Simulation summary

(100) Si₂CSn surface in #42, 9.2 Å film by HISS -> electron affinity 4.00 eV